DFT-PBE gives the (100) surface of WGeSi in I4mm (8.2 Å film) an E_surf of 2.2 J m⁻².
MACE-MPA-0 (machine-learned potential) gives RuFe2Ni in P4/mmm an E_f of 0.1 eV atom⁻¹.
DFT-PBEsol gives Na2TeO3 in P-3 a B0 of 38 GPa.
RPBE gives a (001)-oriented Sc2AlN3 surface in I4/mmm (6.5 Å thick layer) a VBM depth below vacuum of 2.6 eV.
DFT (r2SCAN) gives a neutral copper-on-sulfur antisite defect (next to 2 Cu and 4 Ga) in CuGaS2 in P4/mmm (32-atom supercell) a N(E) within ~0.4 eV of EF of 0.365 states/eV per atom.
DFT-PBE gives a neutral P vacancy in Au2PbP2 in Cmcm (30-atom cell) a N(E) within ~0.4 eV of EF of 0.321 states/eV per atom.
HSE06@PBE gives a (010)-oriented Ga3P2As surface in Imm2 (5.9 Å thick layer) a calculated band-gap energy of 0.9 eV.
MACE-MPA-0 (machine-learned potential) predicts that a (010)-oriented B27 TiSi surface (3.6 Å thick layer) has an E_surf of 1.8 J m⁻².